* Rh (elemental rhodium) (space group No. 225), freestanding 0.19 nm (100) film, 1 atomic layer: r²SCAN (remark: magnetic here, unlike the bulk, perhaps spuriously) highest atom-resolved magnetic moment 1.53 Bohr magnetons, signed sum of atomic magnetic moments in the 1-atom cell 1.53 Bohr magnetons
* gas-phase DEA channel SbH$_{2}$(CH=CH2) + e⁻ → C$_{2}$H$_{3}$⁻ + SbH$_{2}$: PBE0-D3(BJ)//ωB97X-D3(BJ) (remark: not checked against measurements) thermochemical onset at 0 K 2.16 eV
* the gas-phase reaction Ir(Me-amd)(CO)2 → Ir(Me-amd)(CO) + CO, Me-amd: N,N'-dimethylacetamidinate: r2SCAN-D4//PBE0-D3(BJ) (remark: not checked against measurements) ΔH$_{r}$(T = 298 K) 302.3 kJ mol⁻¹
* decomposition of surface-bound CHCHCCH to surface-bound CHCCHC and hydrogen adatom on Ir(211): harmonic transition-state theory on r2SCAN+rVV10//rev-vdW-DF2 (remark: the same calculation in rev-vdW-DF2 missed its lab check on barriers) log10 of the forward rate constant in s⁻¹ at 200 °C 7.1, log10 of the forward rate constant in s⁻¹ at 300 °C 8.2, log10 of the forward rate constant in s⁻¹ at 400 °C 9.0, log₁₀(k_−1/s⁻¹), reverse step, per site with θ = 1 for each reacting adsorbate, T = 300 °C 6.2
* zinc-blende GaAs (space group F-43m), interstitial Ti, in its lowest form at each charge: HSE06 defect level E(+2/+1) − E$_{v}$, hydrostatic strain with ΔV/V₀ = -1.5% 0.572 eV, defect level E(+2/+1) − E$_{v}$, hydrostatic strain with ΔV/V₀ = +1.5% 0.614 eV, E$_{v}$-referenced +2/+1 charge-state transition energy at -2% biaxial strain in the (001) plane, most favourable orientation 0.496 eV, E$_{v}$-referenced +2/+1 charge-state transition energy at +2% biaxial strain in the (001) plane, most favourable orientation 0.503 eV, (+2/+1) charge transition level above the VBM at -1% strain under uniaxial stress along [110], most favorable defect orientation 0.529 eV, (+2/+1) charge transition level above the VBM at +1% strain under uniaxial stress along [110], most favorable defect orientation 0.571 eV
* a-SiCN:H (21 at.% H, Si$_{46}$N$_{32}$C$_{26}$H$_{28}$), one HF molecule, at one cell's bottleneck, in a ring of 9 Si, 4 C and 5 N atoms, centred 1.35 Å from the nearest atom of the undisturbed glass, closest contact H to H 1.80 Å, at the transition state: r2SCAN+rVV10 (remark: the glass is a bond-switching model; for the intact gas, which may also react with the glass) maximum guest harmonic frequency in the frozen-host approximation 3370 cm^-1, guest harm. vib. freq. (2nd highest, glass fixed) 740 cm^-1, 3rd highest harmonic vibrational wavenumber of the guest in the rigid glass 600 cm^-1, 4th highest harmonic frequency from the guest-only partial Hessian 290 cm^-1, 5th highest harmonic frequency from the guest-only partial Hessian 260 cm^-1
* non-crystalline Ga$_{2}$O$_{3}$, Ga atom (neighbours O at 1.80, 1.84, 1.87 and 1.88 Å; nearest metal Ga at 3.13 Å; 4.11 Å from the defect) at an O vacancy (charge +1; the missing O was bonded to 3 Ga; nearest metals Ga at 1.6 Å, Ga at 2.8 Å, Ga at 2.9 Å, Ga at 3.2 Å and Ga at 3.3 Å): r²SCAN (remark: a learned potential made the glass; this form is never the stable one in HSE06) atomic s spin population ρ$_{s}$ in the PAW sphere 0.007 electrons, α minus β p-electron population in the atom's PAW sphere 0.006 electrons, d spin density integrated over the atom's PAW sphere 0.001 electrons
* Ga adatom on free-standing 1L 1H-WSe$_{2}$ with a WSe6 nanopore (one W and all six Se bonded to it absent), where it lands, in a periodic sheet of 74 atoms: r2SCAN+rVV10 (remark: the spin state depends on the k-mesh) HOMO energy relative to the vacuum level on the atom's side -5.30 eV, energy of the lowest unoccupied state referenced to the atom-side vacuum level -5.21 eV
* wz-AlN:Mg,Si with 16.7% Mg and 16.7% Si as percentages of all cation sites, (0001) film at -2% biaxial strain, one quasi-random Al32Mg8Si8N48 cell, single domain: PBEsol (remark: not checked against measurements) 33 component of the piezoelectric stress tensor e 1.15 C/m², 31 component of the piezoelectric stress tensor e -0.73 C/m², 15 component of the piezoelectric stress tensor e -0.49 C/m², effective piezoelectric stress coefficient e$_{31}$,f of a clamped film -1.06 C/m²
* CaBe2Ge2-type LaPt$_{2}$Ge$_{2}$, r2SCAN structure: LAK + Boltzmann transport with a constant mean free path (remark: not checked against measurements) orbital MR (B ⊥ I, Bλ = 100 T nm, three-axis average) 2.0 %, orbital MR (B ⊥ I, Bλ = 1000 T nm, three-axis average) 54 %, orbital contribution to the longitudinal magnetoresistance at Bλ = 100 T nm, averaged over x, y and z 0.65 %, orbital contribution to the longitudinal magnetoresistance at Bλ = 1000 T nm, averaged over x, y and z 13 %
* surface-bound MoO$_{2}$Br on (10-11)-oriented hexagonal MoSi$_{2}$ with silicon termination: rev-vdW-DF2 (remark: this method missed its lab check on binding energies) harmonic free energy of adsorption at 10 Pa and 200 °C -3.30 eV, harmonic free energy of adsorption at 10 Pa and 300 °C -2.99 eV, harmonic free energy of adsorption at 10 Pa and 400 °C -2.69 eV
* Be–I pair (neutral atoms, isolated), lowest electronic state found, the interaction energy over the bare nuclei's repulsion: scalar-relativistic r2SCAN (remark: not checked against measurements) Coulomb screening factor for atoms 0.125 Å apart 0.396, Coulomb screening factor for atoms 0.15 Å apart 0.347, Coulomb screening factor for atoms 0.2 Å apart 0.273, Coulomb screening factor for atoms 0.25 Å apart 0.215, Coulomb screening factor for atoms 0.35 Å apart 0.138, Coulomb screening factor for atoms 0.4 Å apart 0.114